Simulation summary

We ran RPBE on RuAl (CsCl prototype), Σ3 (111)[1-10] symmetric tilt grain boundary, Si on Ru site (1 solute atom per 0.62 nm²) (remark: not checked against measurements) and found that its lowest segregation energy, referenced to a substitutional site in bulk RuAl (negative values favour segregation) is -1.32 eV.